First-principles data

Calculations on F adsorbed on Si/Ti-terminated Ti$_{5}$Si$_{3}$(0001) (the most weakly bound atom of an adsorbed layer of 4.2 F atoms/nm² (2 per cell), with the others left on the surface, most stable site) with rev-vdW-DF2 yield a perpendicular height of fluorine measured from the outermost atoms of the clean surface of 2.02 Å, a shortest F–Ti distance of 1.80 Å, a shortest distance from this fluorine atom to another fluorine atom of the layer of 2.70 Å and an AIM atomic charge q_F of -0.62 e.